Q: What does transition-state theory on r2SCAN+rVV10 give for the reaction TiI4 → TiI3* + I* at a full inhibitor layer of butanethiol (bound by BuSH → C4H9S* + ½ H2; 5.6 per nm²) on bare TiN(100) (1.78 nm² cell, gas at 10 Pa) (remark: not checked against measurements; from a constrained structure, not a true saddle; its electronic state is in doubt; the inhibitors move aside, over an unknown barrier; the reference layer relaxed to a lower form; with estimated vibrations)?
A: The Arrhenius activation energy for reaction from the adsorbed state (400 °C) is 3.38 eV, the log10(A / s⁻¹) for the reaction from the adsorbed state at 400 °C is 12.3, the decadic logarithm of the rate coefficient in s⁻¹ for reaction out of the adsorbed state at 400 °C is -13.0 and the log10 of the reaction probability per impingement at T = 400 °C is -28.0.

Q: What does transition-state theory on ωB97M-V//r2SCAN+rVV10 give for the reaction Cl* + Hf(MeCp)2Me(OMe) → OMe* + Hf(MeCp)2MeCl (Hf(MeCp)2Me(OMe) = methoxo(methyl)bis(methylcyclopentadienyl)hafnium) on low-cristobalite SiO$_2$(101) carrying 4.9 surface-bound Cl per nm² (10 Pa gas pressure, 1.63 nm² cell) (remark: r2SCAN+rVV10 missed its lab check on sticking probabilities; a higher saddle may lie on the way; an unconfirmed saddle; from a constrained structure, not a true saddle)?
A: The Arrhenius activation energy for reaction from the adsorbed state (250 °C) is 0.80 eV, the decadic logarithm of the rate coefficient in s⁻¹ for reaction out of the adsorbed state at 250 °C is 2.5, the common logarithm of the rate coefficient for the reverse process (per second) at 250 °C is -1.8 and the log10 of the reaction probability per impingement at T = 250 °C is -9.6.

Task: estimate the transition-state theory on optB88-vdW//r2SCAN+rVV10 result for the reaction O-H* + InMe3 → O-InMe2* + CH4 (InMe3 = trimethylindium) at a full inhibitor layer of butanethiol (bound by BuSH + OH* → C4H9S* + H2O; 3.3 per nm²), less one molecule per cell, on a-HfO$_2$ (6.7 OH/nm²) (10 Pa gas pressure, 1.19 nm² cell) (remark: not checked against measurements; one patch of a glass that a learned potential made; with estimated vibrations).
Answer: Arrhenius activation energy for reaction from the adsorbed state (250 °C) 0.73 eV, decadic logarithm of the rate coefficient in s⁻¹ for reaction out of the adsorbed state at 250 °C 6.1, common logarithm of the rate coefficient for the reverse process (per second) at 250 °C -4.0, Arrhenius activation energy for product desorption into the gas phase at 250 °C 0.11 eV, base-10 logarithm of the product desorption rate constant in s⁻¹ at 250 °C 11.8 and log10 of the reaction probability per impingement at T = 250 °C -2.5

Q: What does transition-state theory on r2SCAN+rVV10 give for the reaction [C4H9S]* + HfCl4 → Cl* + [C4H9S]HfCl3 at a full inhibitor layer of butanethiol (bound by BuSH → C4H9S* + ½ H2; 5.3 per nm²) on (2×1)-O/W(110) with 1/2 ML of O at 3-fold sites (10 Pa gas pressure, 1.70 nm² cell) (remark: not checked against measurements; from a constrained structure, not a true saddle; with estimated vibrations)?
A: The Arrhenius activation energy for reaction from the adsorbed state (250 °C) is 4.40 eV, the log10(A / s⁻¹) for the reaction from the adsorbed state at 250 °C is 12.4, the decadic logarithm of the rate coefficient in s⁻¹ for reaction out of the adsorbed state at 250 °C is -30.0 and the log10 of the reaction probability per impingement at T = 250 °C is -43.7.

Task: estimate the transition-state theory on rev-vdW-DF2//r2SCAN+rVV10 result for the reaction [C8H17S]* + HfCl4 → Cl* + [C8H17S]HfCl3 at a full inhibitor layer of 1-octanethiol (bound by OctSH → C8H17S* + ½ H2; 5.7 per nm²) on pristine Ru(0001) (10 Pa gas pressure, 1.57 nm² cell) (remark: not checked against measurements; from a constrained structure, not a true saddle; the top may be a constrained point on the way into the layer; with estimated vibrations).
Answer: Arrhenius activation energy for reaction from the adsorbed state (250 °C) 3.36 eV, decadic logarithm of the rate coefficient in s⁻¹ for reaction out of the adsorbed state at 250 °C -20.0 and log10 of the reaction probability per impingement at T = 250 °C -35.1

Q: What does transition-state theory on r2SCAN+rVV10 give for the reaction C8H20NSi* + H2 → SiMe2(nBu)(NMe2) + H* at a full inhibitor layer of butyl(dimethylamino)dimethylsilane (bound by SiMe2(nBu)(NMe2) → SiC8H20N* + ½ H2; 1.3 per nm²) on bare Cu(111) (1.48 nm² cell, gas at 10 Pa) (remark: this method missed its lab check on layers' densities and losses)?
A: The Arrhenius activation energy for reaction from the adsorbed state (250 °C) is 0.55 eV, the log10(A / s⁻¹) for the reaction from the adsorbed state at 250 °C is 10.2, the decadic logarithm of the rate coefficient in s⁻¹ for reaction out of the adsorbed state at 250 °C is 4.9, the common logarithm of the rate coefficient for the reverse process (per second) at 250 °C is -1.4, the Arrhenius activation energy for product desorption into the gas phase at 250 °C is 1.29 eV and the log10(ν$_{des}$ / s⁻¹) of the gaseous product at 250 °C is 18.0.